First-principles data

rev-vdW-DF2 gives the elementary step cyclo[C(CH2CH3)(O)CCHCHCH]* + O* -> cyclo[C(CH2CH3)(O)CCCHCH]* + OH* on the Ru(10-15) surface a breaking C-H bond distance at the TS of 1.47 angstrom, a H–O distance in the transition state, forming bond of 1.33 angstrom, a transition-state imaginary-mode wavenumber with immobile slab atoms, sign dropped of 1667 1/cm, a q_Bader(ads) at the TS of -1.82 e and a zero-point energy correction to the forward activation energy of -0.16 eV.